Computed values

1. oxygen vacancy with incorporated hydrogen near the interface between amorphous ZrO₂ and the amorphous Al₂O₃ beneath it, 0.1 Å from interface 1 on the amorphous Al₂O₃ side: r2SCAN (remark: one site in one model; the passivant doesn't stay bonded at the defect; the defect moves or rebonds away from this site; includes a wider rearrangement of the stack; the same calculation in HSE06 missed its lab check) +3/+1 trap level above the valence band edge of amorphous ZrO₂ 2.92 eV